## gaseous FeCpH(CO)2⁻, doublet, anion of: dicarbonyl(cyclopentadienyl)hydridoiron
ωB97X-D3(BJ) results
Hirshfeld spin density on the terminal H of the central Fe atom: -0.03
minimum Hirshfeld spin population of an individual coordinated CO: -0.01
max Hirshfeld ρ_spin on one CO ligand: 0.04